Computed values

Task: estimate the optB88-vdW result for Cu2HfP2 (P-3m1) (-0.5% biaxial strain in the (0001) plane).
Answer: average volume per atom 15.4 A^3/atom